First-principles data

Cs3H2F (Cmmm) by SevenNet-0 (machine-learned potential) → G_VRH 4.09 GPa, E_Hill 10.34 GPa, maximum zone-centre phonon frequency ω_max of the modelled cell 560.5 1/cm, relative energy E_rel (reference: I4/mmm ordering) 9.132 meV/atom, polycrystalline Poisson's ratio ν (Hill average) 0.263, v_L (polycrystal) 1.873 km s⁻¹
VCoSi (P-62m) by MACE-MPA-0 (machine-learned potential) → G_VRH 86.61 GPa, E_Hill 226.8 GPa, elastic tensor component C11 296.6 GPa, elastic tensor component C12 118.1 GPa, elastic tensor component C13 177.9 GPa, elastic tensor component C33 242.3 GPa
KMg4Bi3 (P4/mmm) by PET-OMat-S (machine-learned potential) → G_VRH 7.11 GPa, E_Hill 19.05 GPa, elastic tensor component C11 45.10 GPa, elastic tensor component C12 9.02 GPa, elastic tensor component C13 10.61 GPa, elastic tensor component C33 30.33 GPa
YZnAsO (P4/nmm) by MACE-MPA-0 (machine-learned potential) → G_VRH 37.40 GPa, E_Hill 98.53 GPa, elastic tensor component C11 170.2 GPa, elastic tensor component C12 48.86 GPa, elastic tensor component C13 56.34 GPa, elastic tensor component C33 146.5 GPa
Ag2AlSbSe4 (Cmme) by PET-MAD-S 1.6 (machine-learned potential) → G_VRH 19.02 GPa, E_Hill 51.90 GPa, polycrystalline Poisson's ratio ν (Hill average) 0.365, v_L (polycrystal) 3.751 km s⁻¹, speed of sound (shear waves, polycrystal) 1.731 km s⁻¹, Debye temperature (elastic) 206.4 K
Mg3CdHf4Ni6 (Pm) by PET-OMat-S (machine-learned potential) → G_VRH 41.06 GPa, E_Hill 109.3 GPa, polycrystalline Poisson's ratio ν (Hill average) 0.331, v_L (polycrystal) 4.273 km s⁻¹, speed of sound (shear waves, polycrystal) 2.148 km s⁻¹, Debye temperature (elastic) 280.7 K
MgZnSeTe (Pmm2) by SevenNet-l3i5 (machine-learned potential) → G_VRH 17.59 GPa, E_Hill 46.53 GPa, polycrystalline Poisson's ratio ν (Hill average) 0.323, v_L (polycrystal) 3.949 km s⁻¹, speed of sound (shear waves, polycrystal) 2.021 km s⁻¹, Debye temperature (elastic) 220.5 K
Pb2Cd2SnSe5 (C2/m) by MACE-MPA-0 (machine-learned potential) → G_VRH 20.03 GPa, E_Hill 52.69 GPa, polycrystalline Poisson's ratio ν (Hill average) 0.315, v_L (polycrystal) 3.231 km s⁻¹, speed of sound (shear waves, polycrystal) 1.678 km s⁻¹, Debye temperature (elastic) 186.6 K
Cr2FeN (P6_3/mmc) by PET-OMat-S (machine-learned potential) → G_VRH 46.23 GPa, E_Hill 129.5 GPa, elastic tensor component C11 262.1 GPa, elastic tensor component C12 180.7 GPa, elastic tensor component C13 179.2 GPa, elastic tensor component C33 384.1 GPa
Sc2Ni3MnGe4 (P-4m2) by MACE-MPA-0 (machine-learned potential) → G_VRH 36.84 GPa, E_Hill 99.95 GPa, elastic tensor component C11 134.2 GPa, elastic tensor component C12 99.13 GPa, elastic tensor component C13 101.1 GPa, elastic tensor component C33 188.5 GPa
Cd5HgS5Te (P3m1) by DFT-r2SCAN → G_VRH 15.27 GPa, E_Hill 41.99 GPa, elastic tensor component C11 77.83 GPa, elastic tensor component C12 48.44 GPa, elastic tensor component C13 40.59 GPa, elastic tensor component C33 87.12 GPa
SrPdF6 (R-3) by SevenNet-l3i5 (machine-learned potential) → G_VRH 9.46 GPa, E_Hill 24.75 GPa, elastic tensor component C11 31.51 GPa, elastic tensor component C12 9.73 GPa, elastic tensor component C13 19.21 GPa, elastic tensor component C33 43.06 GPa
V5Se4 (I4/m) by CHGNet 0.3.0 (machine-learned potential) → G_VRH 20.50 GPa, E_Hill 55.65 GPa, elastic tensor component C11 84.02 GPa, elastic tensor component C12 63.44 GPa, elastic tensor component C13 48.27 GPa, elastic tensor component C33 96.78 GPa
ZnY2Cu2 (P4/mbm) by PET-OMat-S (machine-learned potential) → G_VRH 20.21 GPa, E_Hill 55.30 GPa, elastic tensor component C11 86.63 GPa, elastic tensor component C12 72.36 GPa, elastic tensor component C13 50.32 GPa, elastic tensor component C33 109.0 GPa
Cs2CuAuC4 (P4/mmm) by DFT-PBEsol → G_VRH 14.29 GPa, E_Hill 37.27 GPa, elastic tensor component C11 24.08 GPa, elastic tensor component C12 14.87 GPa, elastic tensor component C13 0.21 GPa
La3Hg2Sn4 (C2/m) by PET-OMAD-S (machine-learned potential) → G_VRH 24.21 GPa, E_Hill 63.19 GPa, polycrystalline Poisson's ratio ν (Hill average) 0.305, v_L (polycrystal) 3.211 km s⁻¹, speed of sound (shear waves, polycrystal) 1.701 km s⁻¹, Debye temperature (elastic) 185.3 K